otherwise H-covered Ge(110), reaction GeH3SiH3(g) → GeH3* + SiH3* (dissociative adsorption) at two bonded surface atoms (bare Ge and bare Ge), 1.36 nm² cell by r2SCAN+rVV10 (remark: other bonds change too; the product isn't quite the equation's) -> zero-point correction to the reaction energy (from the separated reactants to the product) -0.02 eV
Si(100)-(2×1):OH,H (1 OH + 1 H per dimer, all OH on one side of the row), reaction O-H* + O-Sn(NMe2)3* → (O)2Sn(NMe2)2* + HNMe2 (later ligand exchange; following O-H* + Sn(NMe2)4 → O-Sn(NMe2)3* + HNMe2; the grafted Sn is bonded to one O of the surface), calculated in a cell of 1.18 square nanometers by r2SCAN+rVV10 (remark: may be largely strain) -> zero-point correction to the reaction energy (to the separated products) 0.01 eV
H-terminated InN(0001), reaction Al(CH3)3(g) + H* → Al(CH3)2* + CH4(g) (exchange with a surface group; the molecule's C atom bonds to the surface group's H atom, and the rest of the molecule stays on the surface) at a surface In atom, 75% H coverage of the top-layer atoms, lateral cell area 1.30 nm² by r2SCAN+rVV10 (remark: a carrier lies partly on the slab's underside; a structure isn't fully relaxed; its electronic state is in doubt; other bonds change too; the product isn't quite the equation's) -> zero-point correction to the reaction energy (from the separated reactants to the separated products) 0.16 eV
(NH2 + H)/AlN(10-10) (1 NH2 per top Al site, 1 H per top N site), etch step *NH + HI(g) → I (held as an anion, near the surface but with no covalent bond to it) + *NH-H (HI splitting its H-I bond), computational cell spanning 0.93 nm² in the surface plane by r2SCAN+rVV10 (remark: other bonds change too) -> zero-point correction to the reaction energy (from the separated reactants to the product) 0.19 eV